Calculated properties

amorphous InGaZnO4 (cooled at 270 K/ps), O atom (bonded to 3 In and 1 Zn; 3.56 Å from the defect) at interstitial H (charge -1; as a hydroxyl; nearest metals In at 2.7 Å, In at 2.8 Å, Ga at 3.2 Å, In at 3.5 Å and Zn at 3.5 Å)
functional: r²SCAN
remark: such values missed their lab check; a learned potential made the glass; it may ionize in a larger cell; metals trap two of the electrons, and in HSE06 such forms are almost never as stable as charge +1
C_Q (e²qQ/h) of ¹⁷O: -2.18 MHz
ηQ: 0.27